First-principles data

When low-density amorphous InGaZnO4 (4.75 g/cm³) (defect-free, melt-quenched sample 3) is calculated with r²SCAN ΔSCF (remark: such values missed their lab check; a learned potential made the glass), the shift of the mean ΔBE (O 1s − In 3d) from its value in crystalline In2O3 is 0.16 eV, the change in the mean core-level separation E_b(O 1s) − E_b(Ga 2p) compared with the β-Ga2O3 crystal is -0.29 eV and the shift of the mean ΔBE (O 1s − Zn 2p) from its value in crystalline ZnO is -0.39 eV. We ran r²SCAN ΔSCF on amorphous In-Ga-Zn oxide (In:Ga:Zn = 1:2:1) (defect-free, quenched sample 4) (remark: such values missed their lab check; a learned potential made the glass) and found that its shift of the mean ΔBE (O 1s − In 3d) from its value in crystalline In2O3 is 0.13 eV, its change in the mean core-level separation E_b(O 1s) − E_b(Ga 2p) compared with the β-Ga2O3 crystal is -0.24 eV and its shift of the mean ΔBE (O 1s − Zn 2p) from its value in crystalline ZnO is -0.25 eV. We ran HSE06 ΔSCF on r²SCAN geometries on amorphous In-Ga-Zn oxide (In:Ga:Zn = 1:1:2) (defect-free, quenched sample 1) (remark: such values missed their lab check; a learned potential made the glass) and found that its shift of the mean ΔBE (O 1s − In 3d) from its value in crystalline In2O3 is 0.11 eV, its change in the mean core-level separation E_b(O 1s) − E_b(Ga 2p) compared with the β-Ga2O3 crystal is -0.22 eV and its shift of the mean ΔBE (O 1s − Zn 2p) from its value in crystalline ZnO is -0.34 eV. When a-In–Ga–Zn–O with cation ratio In:Ga:Zn = 2:2:1 (defect-free, melt-quenched sample 5) is calculated with LAK ΔSCF on r²SCAN geometries (remark: such values missed their lab check; a learned potential made the glass), the shift of the mean ΔBE (O 1s − In 3d) from its value in crystalline In2O3 is -0.01 eV, the change in the mean core-level separation E_b(O 1s) − E_b(Ga 2p) compared with the β-Ga2O3 crystal is -0.28 eV and the shift of the mean ΔBE (O 1s − Zn 2p) from its value in crystalline ZnO is -0.50 eV. We ran HSE06 ΔSCF on r²SCAN geometries on In2O3 (amorphous) (non-defective) (remark: such values missed their lab check; a learned potential made the glass) and found that its change in the mean binding-energy difference O 1s less In 3d (relative to crystalline In2O3, mean over 4 quenched samples) is -0.11 eV, its change in the mean binding-energy difference O 1s less In 3d (relative to crystalline In2O3, lowest of 4 quenched samples) is -0.14 eV, its change in the mean binding-energy difference O 1s less In 3d (relative to crystalline In2O3, highest of 4 quenched samples) is -0.09 eV and its sample-to-sample variation (1σ) of the shift in the average O 1s minus In 3d binding-energy separation for 4 quenched samples is 0.03 eV. We ran r²SCAN ΔSCF on a-In–Ga–Zn–O with cation ratio In:Ga:Zn = 5:1:3 (non-defective) (remark: such values missed their lab check; a learned potential made the glass) and found that its change in the mean binding-energy difference O 1s less In 3d (relative to crystalline In2O3, highest of 4 quenched samples) is 0.10 eV, its sample-to-sample variation (1σ) of the shift in the average O 1s minus In 3d binding-energy separation for 4 quenched samples is 0.06 eV, its change in the mean binding-energy difference O 1s less Zn 2p (relative to crystalline ZnO, mean over 4 quenched samples) is -0.51 eV, its change in the mean binding-energy difference O 1s less Zn 2p (relative to crystalline ZnO, lowest of 4 quenched samples) is -0.59 eV, its change in the mean binding-energy difference O 1s less Zn 2p (relative to crystalline ZnO, highest of 4 quenched samples) is -0.39 eV and its sample-to-sample variation (1σ) of the shift in the average O 1s minus Zn 2p binding-energy separation for 4 quenched samples is 0.08 eV. We ran LAK ΔSCF on r²SCAN geometries on amorphous InGaO_x (In/Ga = 2/1) (defect-free, melt-quenched sample 1) (remark: such values missed their lab check; a learned potential made the glass) and found that its shift of the mean ΔBE (O 1s − In 3d) from its value in crystalline In2O3 is 0.06 eV and its change in the mean core-level separation E_b(O 1s) − E_b(Ga 2p) compared with the β-Ga2O3 crystal is -0.34 eV. We ran LAK ΔSCF on r²SCAN geometries on a-In–Ga–Zn–O with cation ratio In:Ga:Zn = 1:3:6 (defect-free, melt-quenched sample 1) (remark: such values missed their lab check; a learned potential made the glass) and found that its shift of the mean ΔBE (O 1s − In 3d) from its value in crystalline In2O3 is 0.05 eV, its change in the mean core-level separation E_b(O 1s) − E_b(Ga 2p) compared with the β-Ga2O3 crystal is -0.20 eV and its shift of the mean ΔBE (O 1s − Zn 2p) from its value in crystalline ZnO is -0.24 eV. When a-In–Ga–Zn–O with cation ratio In:Ga:Zn = 1:4:1 (defect-free, melt-quenched sample 2) is calculated with LAK ΔSCF on r²SCAN geometries (remark: such values missed their lab check; a learned potential made the glass), the shift of the mean ΔBE (O 1s − In 3d) from its value in crystalline In2O3 is 0.31 eV, the change in the mean core-level separation E_b(O 1s) − E_b(Ga 2p) compared with the β-Ga2O3 crystal is -0.13 eV and the shift of the mean ΔBE (O 1s − Zn 2p) from its value in crystalline ZnO is -0.09 eV. When a-In–Ga–Zn–O with cation ratio In:Ga:Zn = 3:1:2 (defect-free, melt-quenched sample 5) is calculated with LAK ΔSCF on r²SCAN geometries (remark: such values missed their lab check; a learned potential made the glass), the shift of the mean ΔBE (O 1s − In 3d) from its value in crystalline In2O3 is 0.12 eV, the change in the mean core-level separation E_b(O 1s) − E_b(Ga 2p) compared with the β-Ga2O3 crystal is -0.30 eV and the shift of the mean ΔBE (O 1s − Zn 2p) from its value in crystalline ZnO is -0.25 eV. When amorphous In-Ga-Zn oxide (In:Ga:Zn = 4:2:3) (defect-free, quenched sample 6) is calculated with LAK ΔSCF on r²SCAN geometries (remark: such values missed their lab check; a learned potential made the glass), the shift of the mean ΔBE (O 1s − In 3d) from its value in crystalline In2O3 is 0.10 eV, the change in the mean core-level separation E_b(O 1s) − E_b(Ga 2p) compared with the β-Ga2O3 crystal is -0.24 eV and the shift of the mean ΔBE (O 1s − Zn 2p) from its value in crystalline ZnO is -0.21 eV.